Calculated properties

[r2SCAN+rVV10] isolated Cu adatom on a pseudomorphic Ta monolayer on Mo(110) (remark: this method missed its lab check on metal adatoms; the added element's arrangement is assumed): energy of adsorption from the free atom (negative for stable adsorption) = -4.017 eV